Simulation summary

According to DFT-LDA, the (11$\bar{2}$0) surface plane of CaYPd$_{4}$Al$_{2}$ [P$\bar{6}$m2, No. 187] (film 10.8 angstroms in thickness) has a mean density of states in a window of roughly ±0.2 eV centred on E$_{F}$ of 0.546 states/eV per atom.
According to optB88-vdW, the (100) surface of PtNi2Ga [I-4m2] (3.7 Å film) has a mean density of states in a window of roughly ±0.2 eV centred on E$_{F}$ of 1.266 states/eV per atom.